free pair of neutral strontium and barium atoms, lowest state found, referenced to the free atoms by scalar-relativistic LDA (remark: not checked against measurements) => interaction energy (0.35 Å apart) 8190.3 eV, interaction energy (0.4 Å apart) 5602.3 eV, interaction energy (0.45 Å apart) 4003.6 eV, interaction energy (0.5 Å apart) 2969.1 eV, interaction energy (0.6 Å apart) 1721.5 eV, interaction energy (0.7 Å apart) 1013.0 eV
hydrogenated amorphous SiCN with 39 atomic percent hydrogen (simulated as Si₃₆N₂₂C₂₈H₅₄), reaction Si-N + NH3 → Si-NH2 + H-N of one molecule with one Si-N bond, at one 1.72 Å bond picked as typical, with the attacked Si bonded to 3 N and 1 C, and the leaving N to 1 H and 2 Si at angles of 118° and 128° to the bond, before the molecule comes by r²SCAN+rVV10 (remark: the glass is a bond-switching model) => Bader charge of the attacked Si 3.05 e, Bader charge of the leaving N -1.97 e
ruthenium monosilicide in Pm3̄m, free-standing (100) slab, 1.02 nm thick,, 7 atomic layers, Si-terminated on both sides, T = 300 K, transport along [011] by r2SCAN meta-GGA (remark: not checked against measurements; magnetic here, unlike the bulk, perhaps spuriously; functionals differ widely on its moments) => ballistic conductance per width 7.03 G₀/nm, ballistic conductance per cross-sectional area 0.534 ×10¹⁵ S/m², ratio to the bulk's ballistic conductance per area 1.24, ratio to the bulk's conductivity (at the same constant relaxation time) 0.696, share of the ballistic conductance in the majority spin channel 47 %
Ti(NH₃)Cl₄* dissociation to Ti(NH₃)Cl₃* + Cl* on the TiN(100) surface exposing both N and Ti by harmonic transition-state theory on rev-vdW-DF2 (remark: this method missed its lab check on barriers) => log10 of the forward rate constant in s⁻¹ (200 °C) 2.1, log10 of the forward rate constant in s⁻¹ (300 °C) 4.0, log10 of the forward rate constant in s⁻¹ (400 °C) 5.2
rupture of the silicon–carbon bond of the low-k organosilicate model compound Si(OSiH₃)₂(OH)-CH₃ by the OH⁻ anion in an aqueous medium, 3 additional explicit H₂O, etchant at 1 mol L⁻¹, associative reaction path by ωB97M-V/SMD//B3LYP-D4 (remark: this method missed its lab check) => Gibbs energy of the reactant complex relative to the separated reactants (25 °C) -10.7 kJ/mol, Gibbs energy of the first transition state relative to the separated reactants (Si-O forms and H transfer, 25 °C) 51.4 kJ/mol, Gibbs energy of the intermediate relative to the separated reactants (adduct, 25 °C) 24.8 kJ/mol, Gibbs energy of the second transition state relative to the separated reactants (Si-C breaks and H transfer, 25 °C) 129.2 kJ/mol, Gibbs energy of the product complex relative to the separated reactants (25 °C) -99.1 kJ/mol
antiparallel bilayer SnS₂ with eclipsed interfacial anions (AbC CbA stacking), biaxial strain ε = +2%, site order: bottom to top, uppercase = anion by rev-vdW-DF2 (remark: not checked against measurements; sensitive to the choice of valence shells) => energy relative to AbC AcB stacking 92.34 meV per unit cell, interlayer spacing between the facing atomic planes 3.726 Å
gas-phase reaction Hf(NH2)3(NMe2) → Hf(NH2)2(NMe2) + NH2 by PBE0-D3(BJ) (remark: not checked against measurements; a structure keeps a stray imaginary mode) => bond dissociation enthalpy at 298 K 423.5 kJ/mol, reaction entropy at 298 K and 1 bar 157 J/(mol K)
a shorted capacitor of polar (Pca21) HfO2 (001) between N-ended VN(111) electrodes, 8 cation planes thick, rock-salt VN strained to fit the film, abrupt single-domain model, polarization counted from cubic fluorite by r²SCAN+rVV10 (remark: this method missed its lab check; an electrode reconstructed; includes any change in the interface's bonding) => change in the electron barrier on polarization switching (pointing away from the electrode minus toward it) -1.57 eV, change in the electron barrier on polarization switching (pointing away from the electrode minus toward it, scaled to a thick film) -1.13 eV, effective screening length -0.091 Å
gas-phase oxidative addition of HCl to RhCl(CO) to form RhHCl₂(CO) by PBE0-D3(BJ)//ωB97X-D3(BJ) (remark: the same calculation in ωB97M-V missed its lab check on activation energies) => activation enthalpy at 298 K (from separated reactants, triplet path) 35.6 kJ/mol
gaseous ZnEt2(NHMe2), name: (dimethylamine)diethylzinc by PBE0-D3(BJ)//ωB97X-D3(BJ) (remark: not checked against measurements) => vertical ionization energy 7.62 eV, adiabatic ionization energy 6.87 eV
methylated amorphous SiO₂ with 2.8 × 10¹⁴ Si-CH₃/cm² and 1.4 × 10¹⁴ OH/cm² (SiOCH model), AlCl3 adsorbed on a full inhibitor layer of (dimethylamino)trimethylsilane (bound by SiMe3(NMe2) + H* → SiC3H9* + C2H7N; 0.7 per nm²), lateral cell area: 1.45 nm² by rev-vdW-DF2//r²SCAN+rVV10 (remark: not checked against measurements; one patch of a glass that a learned potential made; the slab may have a lower form) => molecular adsorption energy (negative if bound) -1.04 eV
gas-phase dissociation Si(allyl)(OMe)3 → Si(allyl)(OMe)2 + OCH3 by ωB97M-V//ωB97X-D3(BJ) (remark: not checked against measurements) => bond dissociation energy at 0 K 5.02 eV